Q: What does r2SCAN+rVV10 give for ZnNiSb2S5 in Pm?
A: The formation energy is -0.4 eV per atom.